First-principles data

Zr-Ag-Al compound ZrAgAl, film with its surfaces parallel to the (100) planes, roughly 11 Å in thickness, outermost Ag sites occupied by Cu by HISS => density of states within about 0.2 eV of the Fermi level 0.512 states/eV per atom
Cs2CaCd2S4 (cesium calcium cadmium sulfide) (space group No. 12), (010) surface, 4.2 Å thick layer by DFT-PBEsol => ionization potential 4.40 eV
D03 triiron aluminide by DFT-PBEsol => density of states within about 0.4 eV of the Fermi level 1.044 states/eV per atom, spin polarisation near the Fermi level -20.39 %, largest spin moment on one atom 2.300 μB [measured: ordered moment 2.14 μB (for Fe, Fe I site)]
Zr-Fe-Co compound Zr5Fe4Co (space group No. 123), (110) surface, 8.8 Å thick layer by DFT-r2SCAN (remark: doubtful) => spin polarisation near the Fermi level -31.43 %
Ba-Au-Sn compound BaAuSn (space group No. 194) by rev-vdW-DF2 => calculated band gap 0.00 eV
Co2NiCu3 (space group P3m1), Fe substituting for Cu (site 1 of 6), 16.7% Fe by DFT (LDA) (remark: doubtful: the cells may be in different spin or electronic states, so their differences needn't come from the stated change) => spin polarisation near the Fermi level -45.53 %, net spin moment of the cell 8.884 μB
LiZnCl3 (space group Cmc21), sheet, 1 layer by GLLB-SC => mean electron mass 0.59 electron masses
Ca2Pt2Pd2P3 (calcium platinum palladium phosphide) (space group No. 119) by DFT-HSE06 => density of states within about 0.4 eV of the Fermi level 0.267 states/eV per atom
SnZnTe2 (tin zinc telluride), V(Te)^0 center (next to 3 Zn) in a sheet, supercell size: 36 atoms, reference: pure elements by DFT-r2SCAN => defect formation energy 2.82 eV
kotulskite (palladium monotelluride) (space group No. 194), (10-10) surface, 14.4 Å thick layer by DFT-r2SCAN => surface energy 0.46 J/m²
MnNiS4 (manganese nickel sulfide) (space group No. 12) by DFT (LDA) => density of states within about 0.2 eV of the Fermi level 0.503 states/eV per atom, spin polarisation near the Fermi level -16.59 %, largest spin moment on one atom 2.474 μB
Si7C(100) slab (space group No. 121), 7.8 Å thick layer by DFT-HSE06 => calculated band gap 0.21 eV
Ru4Pt3 (space group I4/mmm) by DFT-HSE06 (remark: doubtful: it includes the strain energy of another functional's geometry) => energy of formation -0.02 eV per atom
ordered In1.5Al0.5O3 (space group No. 187), P(O) center (next to 4 In), 1/18 substitution by DFT-HSE06 (remark: doubtful: it includes the strain energy of another functional's geometry) => substitution energy 5.42 eV
K3B6O10Br (space group No. 160), Na(K) center, 1/6 substitution by DFT-HSE06 => calculated widest gap near the Fermi level 6.541 eV, calculated gap between filled and empty levels 6.541 eV
Mn-Ni-Cu compound MnNi2Cu (space group No. 139) by PET-OMat-S (machine-learned potential) => volume 11.5 Å³ per atom
CsZnI3 (cesium zinc iodide) (space group No. 12), (001) surface, 12.3 Å thick layer by HSEsol => calculated band gap 4.40 eV
Ta3MoS6Se2 (space group No. 44), Sb(S) center (site 2 of 3), 1/12 substitution by r2SCAN+D3(BJ) => lattice constant a 3.317 Å, lattice constant b 24.91 Å, lattice constant c 5.745 Å, mean distance from the doped site to its 3 nearest neighbours 2.867 Å, change in volume per atom 1.158 %
Al6C3N2 (space group No. 166), Re(Al) center (next to 1 N), 1/24 substitution by DFT-r2SCAN (remark: doubtful) => net spin moment of the cell 0.403 μB
Ba5InSi2 (barium indium silicide) (space group No. 140), V(Si)^0 center, 32-atom host supercell by DFT-PBEsol => density of states within about 0.4 eV of the Fermi level 0.888 states/eV per atom
Hf-Cu-Ga compound Hf2CuGa (space group No. 225), (110) surface, 9.2 Å thick layer by DFT (LDA) => calculated band gap 0.00 eV
Sr-Rh-Zn compound SrRh2Zn (space group No. 166) by vdW-DF2 => calculated band gap 0.00 eV
Bi2AsTe(10-10) slab (space group No. 166), 5.2 Å thick layer by r2SCAN+SOC => work function 4.21 eV
Sc8Te (scandium telluride) (space group No. 189), (10-10) surface, 7.2 Å thick layer by vdW-DF2 => density of states within about 0.2 eV of the Fermi level 1.803 states/eV per atom